Simulation summary

Formula  Space group  Method  Result
NbCa2N3  C2/c  DFT-r2SCAN  enthalpy of formation -1.4 eV/atom
Zr2AuZn  P4/mmm  DFT-r2SCAN  width of the hyperbolic frequency range 0.00 eV; average interband contribution to Im(ε) in the 800–2500 nm range 31
AlRu3Zr2  P4/mmm  DFT-r2SCAN  L* 76; colour parameter a* -1; color parameter b* 0.00; chroma (C*_ab) 1
Li3Sr2TaN4  Pnnm  r²SCAN + spin-orbit coupling  valence-band spin splitting 0.00 meV; α (VB spin splitting) 0.00 eV Å; spin-orbit-induced spin splitting in the conduction band 0.00 meV; linear spin-splitting coefficient of the conduction band 0.00 eV Å
La2SrGeN4  Cmcm  DFT-r2SCAN  C44 41.0 GPa; C55 61.4 GPa; C66 28.8 GPa
CeCoC2  Cc  DFT-r2SCAN  nearest-neighbour spacing d(C–C) 1.38 angstrom; closest Co–C contact distance 1.93 angstrom; closest Ce–C contact distance 2.67 angstrom
Ga4InAg3Ba2  P-4m2  DFT-r2SCAN  ρ × λ (worst axis) 36.7 ×10⁻¹⁶ Ω m²
ZrCrBa2O6  I4/mmm  r²SCAN+U  O 2p orbital occupancy per atom 5.1; VBM-referenced center of mass of the occupied O 2p partial DOS -2.27 eV
CrNa5Cl8  Cmmm  r²SCAN+U+rVV10  site-resolved magnetic moment (Cr) 2.76 Bohr magnetons
SnInLa6  P4/mmm  DFT-r2SCAN  enthalpy of formation -0.5 eV/atom
Mo3WVTi  P21/m  DFT-r2SCAN  mean Bader effective charge Q_B of Ti 1.18 e; mean Bader effective charge Q_B of V 0.63 e; mean Bader effective charge Q_B of W -0.62 e; mean Bader effective charge Q_B of Mo -0.40 e
Cu2GdLiP2  P-3m1  DFT-r2SCAN  closest Cu–P contact distance 2.34 angstrom; closest Li–Cu contact distance 2.54 angstrom; closest Gd–P contact distance 2.89 angstrom
WV14Ta  Cmmm  DFT-r2SCAN  Ta 5d orbital occupancy per atom 4.2; band center ε_5d − E_F of occupied Ta states -1.97 eV; V 3d orbital occupancy per atom 4.0; band center ε_3d − E_F of occupied V states -1.40 eV; W 5d orbital occupancy per atom 5.1; band center ε_5d − E_F of occupied W states -2.17 eV
Cs4MnGe3Br12  Im-3m  DFT-HSE06  largest absolute integrated magnetization in any Mn atomic sphere 4.54 Bohr magnetons
GaTiZr2  P4/mmm  DFT-r2SCAN  zirconium electric field gradient (V_zz) 0.79 ×10²¹ V/m²; EFG asymmetry (Zr) 0.04; size of the Zr NMR quadrupolar coupling C_Q 3.36 MHz; maximum zirconium nuclear quadrupole resonance (NQR) frequency 1.01 MHz; titanium electric field gradient (V_zz) -0.05 ×10²¹ V/m²; EFG asymmetry (Ti) 0.00
RuAgF6  P-31c  DFT-r2SCAN  C11 23.5 GPa; C12 10.8 GPa; C13 13.5 GPa; C33 26.7 GPa; C44 11.9 GPa; C15 -5.8 GPa